Crystal	Symmetry	Theory	Remark	Result
Sc2InAlN4	Pm	HSE06	-	lattice constant a 5.234 Å; lattice constant b 3.427 Å; lattice constant c 5.988 Å; density 4.449 g/cm³; mean distance to the nearest neighbour 1.998 Å; β of the conventional cell 90.13 °
trigonal Sn$_{2}$GeSTe$_{2}$	P3m1, no. 156	PET-MAD-S 1.6 (machine-learned potential)	-	shear modulus (Hill average) 17.94 GPa; Young's modulus (Hill average) 44.28 GPa; elastic constant C11 68.38 GPa; elastic constant C12 17.87 GPa; elastic constant C13 20.74 GPa; elastic constant C33 25.06 GPa
monoclinic Mg$_{4}$BiAsN$_{6}$	Cm, no. 8	PBEsol	doubtful	hole mass (harmonic mean over directions) 1.425 m_e
Cu2NiCo	P4/mmm	PBEsol	-	elastic constant C12 178.2 GPa; elastic constant C13 168.5 GPa; elastic constant C33 230.3 GPa; elastic constant C44 113.0 GPa; largest spin moment on one atom 1.577 μB; Poisson's ratio (Hill average) 0.345